bare Mo(110) surface, reaction BuSH → C4H9S* + H* (by C-H scission; BuSH = butanethiol), 1.12 nm² cell, gas at 10 Pa / transition-state theory on r²SCAN+rVV10 (remark: this method missed its lab check on sticking probabilities; assumes that the H is carried off; with estimated vibrations) / common logarithm of the net per-site reaction rate in s⁻¹ at 150 °C, competition from other reactions ignored: 4.4 / common logarithm of the net per-site reaction rate in s⁻¹ at 250 °C, competition from other reactions ignored: 4.4 / common logarithm of the net per-site reaction rate in s⁻¹ at 350 °C, competition from other reactions ignored: 4.3 / common logarithm of the net per-site reaction rate in s⁻¹ at 450 °C, competition from other reactions ignored: 4.3